Relaxed structures from a DFT study of Na on Zn's site at the Zn core of the 30° Shockley partial in ZnTe (F-43m)

They can include metastable forms and reference structures, such as a clean host or a free molecule. Learned potentials proposed many of the starting structures, and made any amorphous part.

The defect in the dipole's cell (NaTe288Zn287, charge -3), relaxed in r2SCAN:
576
Lattice="23.1802 -21.2111 1.0321 21.8721 21.2111 -1.1864 0 0 17.2967" pbc="T T T"
Te 11.875 10.122 -0.569
Zn 29.394 11.072 -0.525
Te 29.389 13.7 -0.487
Te 16.93 6.586 -0.39
Te 24.461 6.615 -0.358
Zn 19.429 7.471 -0.354
Zn 26.951 7.507 -0.427
Te 19.413 10.124 -0.377
Te 26.913 10.152 -0.435
Zn 14.387 10.992 -0.443
Zn 21.912 11.016 -0.376
Te 14.419 13.648 -0.422
Zn 24.421 14.565 -0.38
Zn 24.541 3.966 -0.283
Te 21.923 13.665 -0.345
Zn 16.925 14.535 -0.347
Te 24.462 17.21 -0.301
Zn 19.5 18.088 -0.241
Zn 22.231 0.435 -0.086
Zn 29.753 0.407 -0.088
Zn 14.733 0.346 -0.004
Zn 19.9 -3.097 0.103
Zn 27.446 -3.09 0.126
Te 17.425 -3.984 0.171
Te 32.61 -3.862 0.251
Te 15.007 -7.518 0.359
Zn 32.573 -6.526 0.354
Zn 12.473 -3.08 0.357
Zn 10.017 -6.629 0.595
Te 10 -4.021 0.647
Zn 35.196 -3.044 0.672
Te 40.172 -4.027 0.78
Zn 5.089 -3.085 0.817
Te 42.863 -0.468 0.939
Te 5.184 -0.436 0.937
Te 35.366 -0.449 1.022
Zn 40.396 0.434 1.017
Zn 2.736 0.462 1.042
Te 40.555 3.088 1.208
Zn 5.512 3.982 1.282
Zn 35.599 4.074 1.356
Te 35.676 6.703 1.418
Zn 8.106 7.483 1.483
Te 10.688 2.978 1.566
Te 33.189 3.163 1.608
Zn 30.667 7.582 1.606
Te 30.647 10.211 1.623
Zn 13.171 3.906 1.718
Te 13.152 6.578 1.672
Te 28.202 6.633 1.728
Te 15.652 10.117 1.731
Zn 25.663 11.035 1.734
Zn 28.155 14.587 1.69
Zn 28.277 3.981 1.777
Te 20.703 6.605 1.816
Zn 15.655 7.457 1.76
Zn 23.197 7.491 1.8
Te 23.168 10.139 1.783
Zn 18.154 11 1.784
Te 18.178 13.653 1.814
Te 25.663 13.678 1.77
Zn 20.679 14.546 1.827
Te 18.285 3.071 1.873
Te 25.798 3.085 1.884
Zn 20.772 3.954 1.891
Te 20.735 17.195 1.91
Zn 23.237 18.105 1.878
Zn 11.169 0.305 1.984
Zn 25.978 0.439 2.043
Te 23.5 -0.452 2.084
Te 31.15 -0.337 2.058
Zn 18.494 0.428 2.088
Te 16.045 -0.472 2.165
Te 26.152 -18.098 2.294
Zn 21.173 -17.219 2.331
Te 21.174 -3.978 2.273
Te 28.742 -3.954 2.312
Zn 16.165 -3.108 2.337
Zn 23.663 -3.096 2.251
Zn 31.218 -2.941 2.305
Te 21.25 -14.569 2.402
Te 28.754 -14.569 2.407
Zn 23.751 -13.68 2.38
Te 23.776 -11.028 2.4
Zn 18.777 -10.145 2.439
Zn 26.281 -10.144 2.415
Te 18.751 -7.504 2.414
Te 26.275 -7.492 2.375
Zn 21.239 -6.622 2.362
Zn 28.784 -6.604 2.419
Zn 16.292 -13.661 2.49
Te 31.302 -11.056 2.502
Te 16.289 -11.025 2.522
Te 33.822 -7.489 2.545
Zn 13.754 -6.651 2.536
Te 13.714 -4.031 2.487
Zn 33.809 -10.161 2.604
Zn 11.281 -10.153 2.686
Te 11.266 -7.528 2.729
Zn 36.343 -6.654 2.764
Te 36.4 -4.005 2.854
Zn 8.808 -3.098 2.853
Zn 38.917 -3.118 2.943
Te 6.305 -3.993 2.953
Te 8.861 -0.471 3.088
Te 39.09 -0.462 3.143
Zn 44.085 0.449 3.114
Zn 6.441 0.487 3.091
Zn 36.609 0.473 3.149
Te 1.494 -0.45 3.196
Te 6.776 3.116 3.448
Zn 39.32 3.988 3.381
Te 36.835 3.112 3.483
Zn 9.366 3.93 3.64
Zn 34.418 7.557 3.596
Zn 31.926 4.101 3.679
Te 9.353 6.599 3.669
Te 31.916 6.726 3.754
Zn 11.873 7.455 3.814
Te 11.881 10.133 3.758
Zn 29.395 11.073 3.797
Te 29.389 13.701 3.838
Te 14.508 3.053 3.937
Te 16.936 6.593 3.939
Zn 26.946 7.511 3.891
Te 19.417 10.125 3.948
Te 26.912 10.155 3.888
Zn 14.389 11.005 3.884
Zn 21.916 11.014 3.95
Te 14.416 13.664 3.903
Zn 24.425 14.564 3.945
Zn 29.687 0.45 4.048
Te 29.5 3.111 3.956
Zn 16.998 3.939 4.02
Zn 24.531 3.968 4.031
Te 24.458 6.616 3.963
Zn 19.435 7.473 3.974
Te 21.927 13.663 3.98
Zn 16.924 14.543 3.975
Te 24.465 17.208 4.021
Te 22.049 3.079 4.066
Zn 19.496 18.093 4.082
Te 27.221 -0.447 4.228
Zn 22.229 0.435 4.224
Te 12.355 -0.497 4.312
Te 19.765 -0.458 4.259
Zn 14.788 0.425 4.317
Te 24.938 -3.974 4.432
Zn 19.904 -3.101 4.426
Zn 27.441 -3.089 4.44
Te 22.405 -18.109 4.485
Zn 24.918 -17.213 4.466
Te 24.997 -14.559 4.54
Te 22.5 -7.503 4.529
Zn 24.999 -6.621 4.525
Te 17.432 -3.994 4.498
Te 17.514 -14.573 4.64
Zn 20.004 -13.685 4.573
Zn 27.515 -13.684 4.572
Te 20.022 -11.036 4.596
Te 27.541 -11.025 4.584
Zn 22.518 -10.151 4.561
Te 30.063 -7.485 4.601
Zn 17.488 -6.631 4.58
Te 32.572 -3.885 4.553
Zn 12.456 -3.107 4.639
Zn 15.03 -10.159 4.697
Zn 30.059 -10.153 4.657
Te 15.01 -7.529 4.688
Zn 32.571 -6.553 4.679
Te 12.534 -11.021 4.832
Zn 10.022 -6.647 4.914
Te 10.003 -4.032 4.985
Zn 35.103 -3.11 5
Te 40.166 -4.016 5.098
Zn 5.093 -3.087 5.136
Te 5.196 -0.439 5.246
Te 42.814 -0.461 5.254
Zn 40.332 0.438 5.318
Te 35.369 -0.447 5.351
Zn 10.047 0.307 5.41
Zn 2.75 0.463 5.36
Te 40.538 3.089 5.533
Zn 5.53 3.977 5.624
Zn 35.672 4.048 5.678
Te 35.663 6.681 5.744
Zn 33.14 0.725 5.831
Te 10.585 2.972 5.808
Zn 8.116 7.464 5.841
Te 33.153 3.288 5.894
Zn 30.662 7.58 5.923
Te 30.647 10.208 5.944
Te 13.127 6.527 5.997
Zn 28.148 14.579 6.018
Zn 13.136 3.825 6.052
Zn 28.247 3.999 6.102
Te 20.708 6.602 6.142
Te 28.193 6.644 6.053
Zn 15.63 7.434 6.086
Zn 23.202 7.487 6.128
Te 15.644 10.101 6.052
Te 23.169 10.134 6.109
Zn 18.148 10.993 6.106
Zn 25.663 11.028 6.061
Te 18.176 13.648 6.133
Te 25.658 13.67 6.095
Zn 20.678 14.545 6.148
Te 18.296 3.07 6.204
Te 25.778 3.088 6.205
Zn 20.782 3.952 6.221
Te 20.738 17.195 6.227
Zn 23.241 18.105 6.199
Te 30.919 -0.445 6.324
Te 23.472 -0.457 6.404
Zn 18.504 0.425 6.407
Zn 25.937 0.444 6.355
Te 16.053 -0.466 6.482
Te 26.165 -18.099 6.619
Te 21.167 -3.983 6.599
Te 28.736 -3.956 6.639
Zn 16.154 -3.107 6.648
Zn 23.655 -3.1 6.576
Zn 21.162 -17.221 6.655
Te 21.244 -14.571 6.726
Te 28.76 -14.573 6.739
Zn 23.746 -13.682 6.704
Te 23.773 -11.029 6.723
Zn 26.279 -10.146 6.738
Te 18.746 -7.511 6.742
Te 26.271 -7.494 6.698
Zn 21.234 -6.627 6.687
Zn 28.78 -6.612 6.744
Zn 31.264 -3.088 6.684
Zn 16.284 -13.673 6.816
Te 31.305 -11.068 6.838
Te 16.282 -11.036 6.848
Zn 18.771 -10.152 6.765
Te 13.7 -4.015 6.803
Zn 33.807 -10.162 6.932
Te 33.82 -7.49 6.873
Zn 13.751 -6.635 6.851
Zn 11.28 -10.15 7.012
Te 11.265 -7.524 7.058
Zn 36.337 -6.636 7.088
Te 36.377 -3.978 7.18
Zn 8.769 -3.061 7.157
Te 6.289 -4.006 7.278
Zn 38.909 -3.117 7.261
Zn 6.485 0.398 7.414
Zn 44.08 0.448 7.415
Te 8.877 -0.506 7.547
Te 39.063 -0.461 7.468
Te 1.495 -0.449 7.507
Zn 36.584 0.461 7.617
Zn 39.307 3.985 7.71
Te 6.763 3.063 7.786
Te 36.816 3.11 7.84
Zn 34.417 7.548 7.933
Zn 9.353 3.8 7.985
Te 9.362 6.519 8.012
Zn 31.903 4.099 8.109
Te 31.91 6.725 8.071
Zn 11.862 7.443 8.133
Te 11.876 10.123 8.08
Zn 29.396 11.068 8.123
Zn 26.947 7.508 8.228
Te 26.913 10.152 8.217
Zn 14.385 11.001 8.2
Te 14.415 13.662 8.216
Te 29.39 13.696 8.162
Te 14.493 3.013 8.264
Te 29.475 3.117 8.271
Zn 16.973 3.925 8.336
Te 16.932 6.584 8.259
Te 24.46 6.613 8.293
Zn 19.431 7.468 8.296
Te 19.416 10.122 8.27
Zn 21.914 11.013 8.273
Te 21.925 13.662 8.303
Zn 16.925 14.54 8.293
Zn 24.423 14.563 8.269
Te 24.464 17.208 8.346
Zn 29.624 0.481 8.445
Te 22.055 3.077 8.399
Zn 24.538 3.965 8.372
Zn 19.497 18.091 8.397
Te 12.34 -0.551 8.51
Te 27.174 -0.456 8.53
Te 19.761 -0.457 8.591
Zn 14.736 0.345 8.647
Zn 22.229 0.432 8.561
Te 22.402 -18.111 8.803
Zn 24.915 -17.214 8.783
Te 17.422 -3.988 8.819
Te 24.928 -3.981 8.755
Zn 19.897 -3.101 8.751
Zn 27.43 -3.097 8.775
Te 24.993 -14.561 8.861
Zn 19.998 -13.689 8.897
Zn 27.508 -13.682 8.893
Te 20.018 -11.041 8.921
Te 27.538 -11.023 8.906
Zn 22.514 -10.156 8.886
Te 22.496 -7.508 8.853
Te 30.06 -7.481 8.926
Zn 17.483 -6.627 8.905
Zn 24.995 -6.628 8.85
Te 32.592 -3.892 8.91
Te 17.506 -14.577 8.967
Zn 15.027 -10.157 9.021
Zn 30.054 -10.144 8.976
Te 15.003 -7.524 9.008
Zn 32.572 -6.56 9.01
Zn 12.474 -3.081 9.006
Te 12.534 -11.029 9.155
Zn 10.017 -6.632 9.244
Te 10.001 -4.023 9.296
Zn 35.135 -3.017 9.35
Te 40.168 -4.02 9.409
Zn 5.091 -3.085 9.465
Te 42.83 -0.463 9.562
Te 5.186 -0.437 9.583
Zn 40.355 0.437 9.625
Te 35.226 -0.391 9.725
Zn 2.74 0.462 9.683
Te 40.537 3.087 9.853
Zn 5.514 3.981 9.931
Zn 35.604 4.043 10.041
Te 35.659 6.679 10.078
Zn 8.107 7.482 10.132
Te 10.689 2.978 10.215
Te 33.13 3.233 10.224
Te 13.152 6.578 10.32
Zn 30.668 7.571 10.258
Te 30.649 10.201 10.269
Zn 28.155 14.586 10.339
Zn 13.172 3.906 10.367
Te 28.201 6.631 10.384
Zn 15.655 7.458 10.406
Te 15.652 10.118 10.371
Te 23.169 10.137 10.433
Zn 18.154 11.002 10.428
Zn 25.663 11.033 10.387
Te 25.662 13.677 10.42
Te 18.289 3.07 10.525
Te 25.796 3.082 10.541
Zn 20.777 3.952 10.547
Zn 28.273 3.981 10.469
Te 20.705 6.603 10.467
Zn 23.199 7.488 10.455
Te 18.177 13.654 10.454
Zn 20.679 14.548 10.47
Te 20.734 17.197 10.547
Zn 23.236 18.106 10.521
Te 30.828 -0.462 10.583
Zn 11.17 0.305 10.632
Te 23.49 -0.456 10.737
Zn 18.5 0.427 10.742
Zn 25.965 0.436 10.705
Te 16.05 -0.473 10.816
Te 26.154 -18.099 10.941
Te 21.168 -3.983 10.922
Zn 23.656 -3.1 10.904
Zn 21.16 -17.222 10.975
Te 21.242 -14.573 11.05
Zn 23.745 -13.686 11.029
Te 23.769 -11.034 11.048
Te 26.261 -7.505 11.024
Zn 21.234 -6.627 11.011
Te 28.712 -3.981 10.967
Zn 16.166 -3.109 10.986
Zn 31.212 -3.057 10.992
Te 28.754 -14.569 11.055
Zn 16.277 -13.674 11.145
Zn 18.769 -10.153 11.089
Zn 26.275 -10.155 11.064
Te 18.745 -7.511 11.063
Zn 28.769 -6.628 11.074
Te 13.714 -4.033 11.136
Zn 33.125 0.718 11.14
Te 31.303 -11.057 11.151
Te 16.28 -11.035 11.172
Te 33.826 -7.492 11.199
Zn 13.753 -6.653 11.186
Zn 11.281 -10.159 11.338
Zn 33.81 -10.164 11.256
Te 11.266 -7.533 11.378
Zn 36.346 -6.642 11.405
Te 36.406 -3.991 11.487
Zn 8.807 -3.098 11.501
Te 6.305 -3.994 11.602
Zn 38.932 -3.12 11.583
Te 8.861 -0.472 11.736
Zn 6.44 0.487 11.74
Zn 44.082 0.45 11.733
Te 39.129 -0.472 11.775
Te 1.491 -0.449 11.83
Zn 36.632 0.38 11.88
Zn 39.286 3.974 12.03
Te 6.776 3.116 12.097
Te 36.814 3.062 12.151
Zn 9.365 3.929 12.288
Te 9.352 6.598 12.318
Zn 34.421 7.554 12.265
Zn 31.972 4.117 12.429
Te 31.915 6.74 12.412
Te 11.881 10.132 12.409
Zn 29.396 11.07 12.444
Zn 11.873 7.455 12.463
Te 26.913 10.151 12.54
Zn 14.39 11.001 12.525
Te 14.419 13.657 12.539
Te 29.389 13.698 12.485
Te 14.508 3.052 12.585
Te 29.536 3.093 12.613
Te 16.935 6.595 12.586
Te 24.462 6.612 12.616
Zn 19.434 7.475 12.622
Zn 26.951 7.505 12.553
Te 19.415 10.127 12.595
Zn 21.913 11.017 12.598
Te 21.923 13.666 12.627
Zn 16.927 14.537 12.62
Zn 24.421 14.566 12.592
Te 22.058 3.078 12.723
Zn 16.998 3.94 12.668
Zn 24.543 3.963 12.698
Te 24.46 17.211 12.667
Zn 19.502 18.091 12.724
Zn 29.681 0.429 12.777
Te 19.774 -0.457 12.915
Te 27.205 -0.453 12.892
Zn 22.242 0.434 12.89
Te 12.355 -0.497 12.961
Zn 14.788 0.425 12.965
Te 22.402 -18.109 13.125
Zn 24.915 -17.213 13.11
Te 17.434 -3.993 13.148
Te 24.931 -3.979 13.083
Zn 19.905 -3.1 13.077
Zn 27.434 -3.092 13.107
Te 24.997 -14.56 13.186
Zn 19.995 -13.692 13.221
Zn 27.515 -13.684 13.22
Te 20.017 -11.042 13.245
Te 27.542 -11.024 13.232
Zn 22.513 -10.155 13.21
Te 22.496 -7.507 13.178
Zn 17.489 -6.631 13.23
Zn 24.994 -6.625 13.176
Te 32.605 -3.864 13.21
Te 17.505 -14.584 13.289
Zn 15.031 -10.16 13.349
Zn 30.062 -10.15 13.306
Te 15.011 -7.529 13.337
Te 30.07 -7.482 13.251
Zn 32.577 -6.534 13.328
Zn 12.455 -3.107 13.287
Te 12.537 -11.023 13.484
Zn 33.214 0.719 13.491
Zn 10.021 -6.647 13.561
Te 10.002 -4.031 13.633
Te 40.176 -4.025 13.737
Zn 35.174 -3.068 13.662
Zn 5.09 -3.087 13.783
Te 42.854 -0.464 13.888
Te 5.19 -0.438 13.892
Zn 40.385 0.442 13.942
Zn 2.742 0.463 14.002
Te 35.522 -0.481 14.122
Zn 10.046 0.307 14.057
Te 40.54 3.091 14.172
Zn 5.528 3.977 14.271
Zn 35.649 4.021 14.352
Te 35.672 6.666 14.399
Te 10.584 2.972 14.457
Zn 8.115 7.465 14.489
Te 33.171 3.226 14.596
Te 13.126 6.527 14.646
Zn 30.66 7.587 14.58
Te 30.647 10.215 14.595
Zn 13.135 3.825 14.7
Te 28.203 6.624 14.707
Zn 15.629 7.435 14.732
Te 15.642 10.101 14.699
Zn 25.661 11.03 14.709
Te 25.656 13.672 14.743
Zn 28.146 14.58 14.665
Zn 28.296 3.968 14.777
Te 20.707 6.605 14.79
Zn 23.201 7.489 14.776
Te 23.167 10.137 14.756
Zn 18.146 10.994 14.755
Te 18.174 13.649 14.783
Zn 20.675 14.547 14.797
Zn 23.238 18.106 14.849
Te 18.295 3.072 14.852
Te 25.807 3.086 14.865
Zn 20.781 3.954 14.87
Te 20.734 17.197 14.878
Te 31.034 -0.394 14.96
Zn 25.976 0.442 15.043
Te 16.054 -0.464 15.13
Te 23.499 -0.452 15.07
Zn 18.505 0.427 15.056
Te 21.171 -3.98 15.249
Zn 23.659 -3.096 15.229
Te 26.162 -18.099 15.264
Zn 21.16 -17.22 15.297
Te 26.275 -7.49 15.346
Zn 21.236 -6.624 15.337
Te 28.751 -3.949 15.286
Zn 16.155 -3.106 15.296
Zn 31.267 -3.019 15.319
Te 21.246 -14.57 15.372
Te 28.759 -14.573 15.387
Zn 23.748 -13.68 15.351
Te 23.775 -11.028 15.371
Zn 18.773 -10.151 15.414
Zn 26.281 -10.143 15.386
Te 18.748 -7.509 15.391
Zn 28.784 -6.6 15.39
Zn 16.282 -13.676 15.468
Te 31.305 -11.067 15.487
Te 16.285 -11.037 15.498
Te 33.822 -7.485 15.521
Zn 13.752 -6.632 15.499
Te 13.7 -4.013 15.451
Zn 33.805 -10.156 15.58
Zn 11.28 -10.145 15.66
Te 11.266 -7.52 15.705
Zn 36.35 -6.667 15.736
Te 36.419 -4.027 15.82
Zn 8.766 -3.061 15.804
Te 6.286 -4.005 15.925
Zn 38.935 -3.134 15.912
Te 39.225 -0.49 16.118
Zn 6.478 0.398 16.061
Zn 44.085 0.449 16.07
Te 8.872 -0.505 16.193
Te 1.5 -0.448 16.158
Zn 36.778 0.392 16.307
Te 6.76 3.063 16.434
Zn 39.315 3.986 16.361
Te 36.85 3.083 16.493
Zn 9.35 3.799 16.633
Zn 34.427 7.563 16.572
Te 9.361 6.518 16.66
Te 31.919 6.753 16.724
Zn 31.98 4.142 16.83
Zn 11.861 7.443 16.78
Na 33.059 0.851 16.93
Te 14.491 3.014 16.912
Te 29.541 3.089 16.937
Te 22.057 3.08 17.045
Zn 16.97 3.927 16.982
Te 12.337 -0.55 17.156
Te 19.763 -0.454 17.239
Te 27.257 -0.448 17.208
Te 22.402 -18.109 17.448
Zn 24.914 -17.214 17.43
Te 24.941 -3.973 17.403
Te 24.995 -14.559 17.509
Zn 20.007 -13.685 17.545
Zn 27.51 -13.678 17.541
Zn 22.52 -10.15 17.534
Te 22.503 -7.502 17.501
Zn 25.003 -6.62 17.498
Te 17.519 -14.575 17.614
Te 20.025 -11.036 17.569
Te 27.541 -11.019 17.554
Zn 30.056 -10.135 17.624
Te 30.067 -7.472 17.571
Zn 17.486 -6.622 17.553
Zn 15.032 -10.149 17.668
Te 12.539 -11.015 17.8
